| crystal | method | remark | pairing energy (neutral defects, positive if bound) [eV] |
|---|---|---|---|
| O on Se's site beside O on Se's site in the same plane in free-standing monolayer 2H-WSe2 | HSE06 hybrid DFT | not checked against measurements | -0.06 |
| W on Mo's site beside O on S's site in free-standing monolayer 2H-MoS2 | r²SCAN+rVV10 | not checked against measurements | 0.06 |